Calculated properties

Within HSE06 hybrid DFT, SRO327 (Sr3Ru2O7) (#68) is found to have a calculated energy gap of 0.8 eV. Within r2SCAN meta-GGA, Sn2Ag2Ba (#129) is found to have an imaginary part of the interband dielectric function at 3 eV of 10 and an imaginary part of the interband dielectric function at 5 eV of 6.0. Li3N12H36AsSe4 (#217) was studied in r²SCAN+rVV10, where its per-atom electron population of the occupied H(1s) states equals 0.5, its centroid of the occupied H 1s PDOS (E_VBM = 0) equals -7.22 eV, its per-atom electron population of the occupied Se(4p) states equals 4.7 and its centroid of the occupied Se 4p PDOS (E_VBM = 0) equals -0.87 eV. La3TiSb5 (P63/mcm) was studied in r²SCAN+rVV10, where its shear modulus of elasticity equals 37.1 GPa, its Young's modulus (Y) equals 93.6 GPa, its Poisson ratio (ν) equals 0.26, its volumetric mass density equals 7.16 g/cc, its bulk modulus under hydrostatic loading equals 65.2 GPa and its elastic anisotropy (universal index) equals 0.05.